Calculated properties

Compound  Space group  Functional  Result  experimental value
hexagonal CaAl2O4 (calcium aluminum oxide)  P63  r2SCAN meta-GGA  density 2.94 g/cm³; energy above competing phases 20 meV/atom; cohesive energy 6.25 eV/atom  CaAl2O4 (P21/c): density 2.98 g/cm³ (printed as relative density)
Zr15GeO32  P1  r2SCAN0  density 6.15 g/cm³; energy above competing phases 52 meV/atom  -
rhombohedral MgB9N  R-3m  r2SCAN meta-GGA  density 2.60 g/cm³; energy above competing phases -67 meV/atom; cohesive energy 6.09 eV/atom  density 2.57 g/cm³ (trigonal, X-ray density from lattice parameters)
hexagonal intermetallic Li2BaPt3  P6/mmm  r2SCAN meta-GGA  density 11.33 g/cm³; energy above competing phases -37 meV/atom; cohesive energy 4.48 eV/atom; states at Fermi level 0.23 per eV per atom  -